DFT results

- W2SSe3, sheet: HSE06@PBE (remark: doubtful) ionization potential 5.27 eV
- CuTe₂Cl, 2D sheet: PBE+D3(BJ) ionization potential 4.99 eV